Computed values

Q: What does r²SCAN shifted to the HSE06 gap give for KTaSi3O9 (#188)?
A: The onset of direct absorption at 1 per μm is 6.08 eV, the calculated onset above band gap is 0.02 eV, the onset of direct absorption at 10 per μm is 6.28 eV, the direct absorption at 589 nm is 0.00 per μm and the efficiency of an ideal solar cell 0.5 μm thick by direct absorption is 0.0 %.

Q: What does r²SCAN shifted to the HSE06 gap give for alpha-dicalcium pyrophosphate?
A: The onset of direct absorption at 1 per μm is 8.24 eV, the calculated onset above band gap is 0.80 eV, the onset of direct absorption at 10 per μm is 8.93 eV, the direct absorption at 589 nm is 0.00 per μm and the efficiency of an ideal solar cell 0.5 μm thick by direct absorption is 0.0 %.

Q: What does r²SCAN+rVV10 shifted to the HSE06 gap give for paralaurionite (lead hydroxide chloride)?
A: The onset of direct absorption at 1 per μm is 3.80 eV, the calculated onset above band gap is 0.02 eV, the onset of direct absorption at 10 per μm is 4.82 eV, the direct absorption at 589 nm is 0.00 per μm and the efficiency of an ideal solar cell 0.5 μm thick by direct absorption is 0.3 %.

Task: estimate the r²SCAN+rVV10 shifted to the HSE06 gap result for GaTeBr (#36).
Answer: onset of direct absorption at 1 per μm 3.03 eV, calculated onset above band gap 0.11 eV, onset of direct absorption at 10 per μm 3.37 eV, direct absorption at 589 nm 0.00 per μm and efficiency of an ideal solar cell 0.5 μm thick by direct absorption 4.0 %

Task: estimate the r²SCAN shifted to the HSE06 gap result for TiGeO4 (I-4m2).
Answer: onset of direct absorption at 1 per μm 4.29 eV, calculated onset above band gap 0.26 eV, onset of direct absorption at 10 per μm 4.71 eV, direct absorption at 589 nm 0.00 per μm and efficiency of an ideal solar cell 0.5 μm thick by direct absorption 0.0 %

Task: estimate the r²SCAN shifted to the HSE06 gap result for KNaGdTaO5 (#129).
Answer: onset of direct absorption at 1 per μm 6.08 eV, calculated onset above band gap 1.22 eV, onset of direct absorption at 10 per μm 6.38 eV, direct absorption at 589 nm 0.00 per μm and efficiency of an ideal solar cell 0.5 μm thick by direct absorption 0.0 %

Task: estimate the r²SCAN shifted to the HSE06 gap result for CaSbO2Br (P21/m).
Answer: onset of direct absorption at 1 per μm 4.74 eV, calculated onset above band gap 0.55 eV, onset of direct absorption at 10 per μm 5.00 eV, direct absorption at 589 nm 0.00 per μm and efficiency of an ideal solar cell 0.5 μm thick by direct absorption 0.0 %

Q: What does r²SCAN shifted to the HSE06 gap give for LaGdV2O8 (#119)?
A: The onset of direct absorption at 1 per μm is 4.80 eV, the calculated onset above band gap is 0.29 eV, the onset of direct absorption at 10 per μm is 5.19 eV, the direct absorption at 589 nm is 0.00 per μm and the efficiency of an ideal solar cell 0.5 μm thick by direct absorption is 0.0 %.

Task: estimate the r²SCAN+rVV10 shifted to the HSE06 gap result for C11H12Cl2N6O (#2).
Answer: onset of direct absorption at 1 per μm 4.04 eV, calculated onset above band gap 0.08 eV, onset of direct absorption at 10 per μm 4.13 eV, direct absorption at 589 nm 0.00 per μm and efficiency of an ideal solar cell 0.5 μm thick by direct absorption 0.0 %

Task: estimate the r²SCAN shifted to the HSE06 gap result for Cs3NdMo3O12 (#62) (remark: 4f levels left out).
Answer: onset of direct absorption at 1 per μm 5.42 eV, calculated onset above band gap 0.15 eV, onset of direct absorption at 10 per μm 5.89 eV, direct absorption at 589 nm 0.00 per μm and efficiency of an ideal solar cell 0.5 μm thick by direct absorption 0.0 %

Task: estimate the r²SCAN shifted to the HSE06 gap result for BaGeO2S (#63).
Answer: onset of direct absorption at 1 per μm 4.37 eV, calculated onset above band gap 0.18 eV, onset of direct absorption at 10 per μm 5.59 eV, direct absorption at 589 nm 0.00 per μm and efficiency of an ideal solar cell 0.5 μm thick by direct absorption 0.0 %

Q: What does r²SCAN shifted to the HSE06 gap give for barium zincate (#152)?
A: The onset of direct absorption at 1 per μm is 3.97 eV, the calculated onset above band gap is 0.04 eV, the onset of direct absorption at 10 per μm is 4.78 eV, the direct absorption at 589 nm is 0.00 per μm and the efficiency of an ideal solar cell 0.5 μm thick by direct absorption is 0.0 %.